{"compound": "NbW2Mo(010)", "space_group": "Immm", "system": "4.5 Å thick layer", "method": "DFT (PBEsol)", "E_surf [J/m^2]": 3.16}
{"compound": "Ir8Rh(100)", "space_group": "I4/mmm", "system": "8.1 Å thick layer", "method": "DFT (r2SCAN)", "E_surf [J/m^2]": 3.18}
{"compound": "ZrPt2Si2(100)", "space_group": "P4/nmm", "system": "7.8 Å thick layer", "method": "r2SCAN+SOC", "remark": "doubtful: it includes the strain energy of another functional's geometry", "E_surf [J/m^2]": 1.79}
{"compound": "Rh2CuAl8(010)", "space_group": "C2/m", "system": "20.4 Å thick layer", "method": "AM05", "E_surf [J/m^2]": 1.34}
{"compound": "Hg2SiS4(101)", "space_group": "I-42m", "system": "15.1 Å thick layer", "method": "DFT (PBEsol)", "E_surf [J/m^2]": 0.17}
{"compound": "LaIn3Bi2(001)", "space_group": "C2/c", "system": "13.8 Å thick layer", "method": "DFT (r2SCAN)", "E_surf [J/m^2]": 0.30}
{"compound": "TiNb2Cu(110)", "space_group": "P4mm", "system": "9.2 Å thick layer", "method": "r2SCAN+rVV10", "E_surf [J/m^2]": 2.37}
{"compound": "Pb2CdTe3(001)", "space_group": "Immm", "system": "13.2 Å thick layer", "method": "r2SCAN+rVV10", "E_surf [J/m^2]": 0.46}
{"compound": "PbCdSnS3", "space_group": "P3m1", "system": "(11-20) surface, 8.1 Å film", "method": "PET-OMat-S (machine-learned potential)", "E_surf [J/m^2]": 0.14}
{"compound": "TiIrCoGe(100)", "space_group": "I-4m2", "system": "3.8 Å thick layer", "method": "HISS", "remark": "doubtful: it includes the strain energy of another functional's geometry", "E_surf [J/m^2]": 2.39}
{"compound": "BaAgZn2(11-20)", "space_group": "R-3m", "system": "4.5 Å thick layer", "method": "r2SCAN+SOC", "E_surf [J/m^2]": 0.69}
{"compound": "ScCuB(100)", "space_group": "Cmcm", "system": "3.4 Å thick layer", "method": "GAM", "remark": "doubtful: it includes the strain energy of another functional's geometry", "E_surf [J/m^2]": 2.13}